Computed values

According to r2SCAN, Pr2Fe2O3S2 in I4/mmm, No. 139 (remark: 4f levels left out) has a distance to the convex hull of 55 meV per atom, a D_calc of 5.83 g/cm3 and a total magnetization excluding 4f moments of 0.00 μB per formula unit.
At the r2SCAN level, CaAuGa3 in I4mm, No. 107 shows an average Bader charge of Ca of 1.43 e, an average Bader charge of Au of -1.29 e and an average Bader charge of Ga of -0.05 e.